Calculated properties

When Zr3V2C3N2 (space group I4/mmm) is calculated with MACE-MPA-0 (machine-learned potential), the C44 is 97.71 GPa, the Poisson's ratio (Hill) is 0.243, the aggregate compressional wave velocity VP is 7.735 km s⁻¹, the shear sound speed (polycrystalline) is 4.509 km s⁻¹ and the Debye temperature ΘD from the average sound velocity is 660.8 K.
When H4MnSb3NS6 (space group R3) is calculated with PET-OMat-S (machine-learned potential), the C44 is 2.54 GPa, the Poisson's ratio (Hill) is 0.347, the aggregate compressional wave velocity VP is 2.712 km s⁻¹, the shear sound speed (polycrystalline) is 1.312 km s⁻¹ and the Debye temperature ΘD from the average sound velocity is 162.4 K.
We ran PET-OMat-S+D3(BJ) (machine-learned potential) on Mn2Mg5Se3Te4 (space group R3m) and found that its C44 is 9.33 GPa, its Poisson's ratio (Hill) is 0.378, its aggregate compressional wave velocity VP is 3.797 km s⁻¹, its shear sound speed (polycrystalline) is 1.680 km s⁻¹ and its Debye temperature ΘD from the average sound velocity is 183.4 K.
We ran PET-OMat-S (machine-learned potential) on the Ir-Pt-Al compound IrPt4Al5 (space group P4/mmm) and found that its C44 is 74.54 GPa and its Poisson's ratio (Hill) is 0.414.